## WMoSe2Te2 (P3m1), Sb substituting for Se (next to 3 W), 1 in 8
PET-OMAD-S+D3(BJ) (machine-learned potential) results
substitutional energy: 1.50 eV

## hexagonal LaPtGa (#189)
PET-MAD-S 1.6 (machine-learned potential) results
bulk modulus: 83 GPa